{"compound": "AlAsO4", "space_group": "P3121", "experimental value": "bulk modulus = 36 GPa (trigonal)", "method": "r2SCAN+rVV10", "bulk modulus K [GPa]": 38}